r²SCAN gives NbSnS3Se (P3m1) a density of states N(E) averaged over approximately EF ± 0.2 eV of 0.376 states/eV per atom.
G0W0+BSE predicts that BaAuAlF6 (P312) (at 1.5 GPa) has an exciton binding energy (lowest direct state) of 2.774 eV and an index of refraction at 589 nm (excitons included) of 1.506.
r²SCAN+rVV10 predicts that Ba2NiLi3Si2 (P3m1) has a density of states N(E) averaged over approximately EF ± 0.2 eV of 0.403 states/eV per atom.
SevenNet-0 (machine-learned potential) gives Ir2FeV (No. 47) a V/N of 13.6 Å^3/atom.
r²SCAN gives MnFe3Ni12 (P4/mmm) (-0.5% uniaxial strain along [110]) a density of states N(E) averaged over approximately EF ± 0.4 eV of 0.547 states/eV per atom, a spin polarisation in the vicinity of the Fermi level of -47.11 %, a largest on-site spin moment of 3.653 μ_B, an energy relative to the unstrained structure of 0.258 meV per atom and a longitudinal stress in uniaxial tension (+) or compression (−) of -1.494 GPa.
GW (G0W0 from HSE06) gives HgMgS2 (No. 156) a computed band-gap energy of 2.17 eV.
LDA (VWN) gives MnAu6Ag2 (C2/m) (+2.4% biaxial strain in the (100) plane) a computed band-gap energy of 0.00 eV.
r²SCAN predicts that Bi2AgAu2Ni3 (No. 38) has a density of states N(E) averaged over approximately EF ± 0.2 eV of 0.536 states/eV per atom.
GLLB-SC predicts that NiAs-type beryllium selenide has a computed band-gap energy of 1.18 eV. Experimentally, BeSe (F-43m) has a band gap of 4.2 eV.
r²SCAN predicts that double perovskite OsCuBa2O6 (-4.5% biaxial strain parallel to (001)) has a magnetization M of 0.16 μB/atom.
GGA-PBEsol gives Cd4Mn6TeS3Se6 (Pm) (on the lattice of Cd4Zn6TeS3Se6) a density of states N(E) averaged over approximately EF ± 0.4 eV of 0.298 states/eV per atom, a spin polarisation in the vicinity of the Fermi level of -38.03 % and a largest on-site spin moment of 4.247 μ_B.
PBE+U predicts that Rh8Eu3B6 (No. 69) has a largest on-site spin moment of 6.710 μ_B.
HSE gives AlGa3In4As8 (No. 115) a lattice parameter along the a axis of 4.162 Å, a c of 23.66 Å, a density ρ of 5.245 g/cm3, a mean nearest-neighbour distance of 2.521 Å, a minimum distance from In to its nearest neighbors of 2.620 Å and a distance from In to its farthest first-shell neighbor of 2.623 Å.
HSE predicts that ZrCo2Al (Pm-3m) (remark: doubtful: it includes the strain energy of another functional's geometry) has an E_form of -0.43 eV per atom.
PET-OMat-S (machine-learned potential) gives Ag2HgSiS2Te2 (Aem2) a GH of 12.75 GPa, a polycrystalline Young's modulus (Hill) of 33.80 GPa, a Poisson's ratio (Hill) of 0.326, a polycrystalline longitudinal elastic wave velocity vl of 2.977 km/s, a transverse sound velocity vt of the polycrystalline aggregate of 1.514 km/s and a ΘD (elastic) of 165.4 K.
HSE predicts that NiPt4Fe5 (No. 123) has a computed band-gap energy of 0.00 eV.
rev-vdW-DF2 gives gamma-GeTe (Pnma) (at 4 GPa) (remark: doubtful) a real refractive index (589 nm) of 2.733 and a k at 589 nm of 6.686. In the lab, GeTe (distorted rock-salt, R3m) at ambient pressure shows a refractive index of 6 (electronic part, low-frequency (long-wavelength) limit).
GGA-PBEsol gives SnZrBaO5 (No. 15) a V/N of 16.0 Å^3/atom.
MACE-MPA-0 (machine-learned potential) gives Ti2SiMoC4 (No. 156) (-1% biaxial strain parallel to (0001)) a V/N of 12.3 Å^3/atom.
LDA predicts that VLiSe2 (No. 160) has a me* of 0.90 m_0.
rMS-RPBEl gives Pt2Pu (No. 227) (remark: doubtful: the average over energy may be far from the value at the Fermi level itself, and can even change the other way) a density of states N(E) averaged over approximately EF ± 0.2 eV of 2.602 states/eV per atom.
LDA gives Ga4AgNi (No. 123) (-3% [001] uniaxial strain, lateral dimensions fixed) a density of states N(E) averaged over approximately EF ± 0.2 eV of 0.335 states/eV per atom.
HSE12s predicts that Mg7Zn (P-6m2) (remark: doubtful) has a density of states N(E) averaged over approximately EF ± 0.2 eV of 0.318 states/eV per atom.
PET-MAD-S 1.6 (machine-learned potential) predicts that Al3BNP3 (Cm) has a B0 of 102 GPa.